Calculated properties

At the HSE06 hybrid DFT level, monoclinic Fe<sub>3</sub>Al<sub>2</sub>Si<sub>3</sub>O<sub>12</sub> [Cc, No. 9] shows a computed smallest valence-to-conduction band separation at the same k-point of 3.91 eV.